- α-KHF2 in I4/mcm, S substituting for F, 1 in 16: vdW-DF total magnetization of the cell 1 μ_B, max. atomic spin moment m_s 0.828 μ_B
- InGa5N6 (indium gallium nitride) in P3m1, #156, neutral Ga monovacancy (V_{Ga}) (site 5 of 5), 36-atom cell: DFT-PBEsol total magnetization of the cell 2.975 μ_B, max. atomic spin moment m_s 0.256 μ_B
- GeSi2C3 in P3m1, neutral Ge vacancy, 24-atom cell: r²SCAN+D3(BJ) (remark: doubtful: the moment doesn't fit the electron count, so bands are partly filled on this k-mesh) total magnetization of the cell 0.875 μ_B, max. atomic spin moment m_s 0.239 μ_B
- BiSb3Se3Te3 in Cm, #8, As substituting for Se (As_{Se}) (site 2 of 3), 1 in 9: PBE+D3 (remark: doubtful) total magnetization of the cell 0.000 μ_B, max. atomic spin moment m_s 0.000 μ_B